Computed values

## Ir10NiAg (I4/mmm)
PET-OMat-S (machine-learned potential) results
aggregate shear-wave velocity V_S: 2.755 km s⁻¹
Debye temperature Θ_D from the average sound velocity: 374.4 K